Compound; Symmetry; Case; Theory; Remark; Result
gas-phase reaction Ba(OEt)2 → Ba(OEt) + OEt; -; -; r2SCAN-D4//PBE0-D3(BJ); not checked against measurements; bond dissociation enthalpy at 298 K 368.2 kJ/mol
In-Zn-O in the amorphous phase (In:Zn at. ratio 1:3); -; "O atom (bonded to 1 In and 2 Zn; 2.68 Å from the defect) at an O vacancy holding two H (charge +2; as one H on metal and a hydroxyl; the missing O was bonded to 1 In and 3 Zn; nearest metals Zn at 1.9 Å, Zn at 1.9 Å, In at 2.4 Å, Zn at 2.5 Å and Zn at 3.0 Å)"; LAK on r2SCAN geometries; "such values missed their lab check; a learned potential made the glass"; quadrupole coupling C_Q of ¹⁷O 4.24 MHz
rutile TiO2; -; chromium atom occupying a titanium lattice site; HSE06; "a charge may not be stable; this method missed its lab check on levels"; emission width at 300 K (electron capture at charge 0) 0.67 eV
freestanding ZrO2 membrane with (001) faces and 6 cation layers, derived from the polar oIII polymorph (Pca2_1); -; polar along c, each face with 2 NH in place of 2 O per 27 Å² surface cell, polarity labels refer to the as-cut slab; r2SCAN+rVV10; "not checked against measurements; the film left that phase as it relaxed, and what it became depends on the search"; "change from the bulk in the spacing between cation layers 1 and 2 (counted from the polarization's positive face) -1.0 %; change from the bulk in the spacing between cation layers 2 and 3 (counted from the polarization's positive face) 3.1 %; change from the bulk in the spacing between cation layers 3 and 4 (counted from the polarization's positive face) 3.0 %; change from the bulk in the spacing between cation layers 4 and 5 (counted from the polarization's positive face) 3.1 %; change from the bulk in the spacing between cation layers 5 and 6 (counted from the polarization's positive face) -1.0 %"
cubic CoSi; P213; freestanding (100) thin film (t = 0.44 nm), 8-atomic-layer slab, Co/Si termination on both sides, each cleaved 0.87 Å above the next Co/Si layer, in-plane current along the more conductive <100> direction at 300 K; RPBE on rescaled r2SCAN geometries; "not checked against measurements; the relaxation wasn't fully converged; functionals differ widely on its moments; a lower magnetic state may have been missed"; "ballistic conductance per width (Fermi level shifted by -0.2 eV) 2.38 G₀/nm; ballistic conductance per width (Fermi level shifted by -0.1 eV) 1.77 G₀/nm; ballistic conductance per width (Fermi level shifted by +0.1 eV) 1.99 G₀/nm; ballistic conductance per width (Fermi level shifted by +0.2 eV) 2.62 G₀/nm"
gas-phase reaction In(NEtMe)3 → InH(NEtMe)2 + MeN=CHMe; -; -; transition-state theory on ωB97M(2)//PBE0-D3(BJ); not checked against measurements; "log10 of the high-pressure rate constant in s⁻¹ (200 °C) -2.8; log10 of the high-pressure rate constant in s⁻¹ (300 °C) 0.0; log10 of the high-pressure rate constant in s⁻¹ (400 °C) 1.9"
amorphous 2:1:3 indium-gallium-zinc oxide; -; "O atom (bonded to 2 In, 1 Ga and 1 Zn; 3.65 Å from the defect) at interstitial H (charge -1; as a hydroxyl; nearest metals Ga at 2.4 Å, Zn at 2.5 Å, Zn at 2.5 Å, In at 2.5 Å and Zn at 2.6 Å)"; LAK on r2SCAN geometries; "such values missed their lab check; a learned potential made the glass; it may ionize in a larger cell; metals trap two of the electrons, and in HSE06 such forms are almost never as stable as charge +1; includes a lasting rearrangement of the glass"; quadrupole coupling C_Q of ¹⁷O 2.63 MHz
gas-phase reaction BiH2(NiPr2) → BiH2(NHiPr) + propene; -; -; transition-state theory on ωB97M-V//PBE0-D3(BJ); not checked against measurements; "log10 of the high-pressure rate constant in s⁻¹ (200 °C) -14.6; log10 of the high-pressure rate constant in s⁻¹ (300 °C) -9.6; log10 of the high-pressure rate constant in s⁻¹ (400 °C) -6.1"